Calculations on the cadmium–phosphorus complex (CdGa–PN) in GaN (charge 0, spin 1/2, about Cs symmetry, nucleus: Ga with 4 N at 1.93 to 1.95 Å, 4.91 Å from the atom with the most spin, mean of 2 alike) with DFT-HSE06 yield a ⁶⁹Ga nuclear quadrupole coupling eQV_zz/h of -5.73 MHz, an asymmetry parameter of the electric-field-gradient (EFG) tensor of 0.21, a Voronoi spin population of the atom of 0.003 electrons, a s-projected spin magnetization within the atom's PAW sphere of 0.001 electrons, a spin-up minus spin-down p occupation in the atom's PAW sphere of 0.003 electrons and an integrated d spin density inside the atomic PAW sphere of 0.001 electrons.